Computed values

We ran r2SCAN+rVV10 on rev-vdW-DF2 geometries on an ordered monolayer of the thiol C11H22S (R-SH → RS* + ½ H2, R = undec-10-enyl) on unmodified rhodium (111) (remark: not checked against measurements; a small difference, which magnifies errors) and found that its reaction energy ΔEr per molecule inserted into the monolayer (from 4.02 to 4.60 molecules/nm², negative if downhill) is -2.6 eV and its reaction energy ΔEr per molecule inserted into the monolayer (from 4.60 to 5.36 molecules/nm², negative if downhill) is -1.6 eV.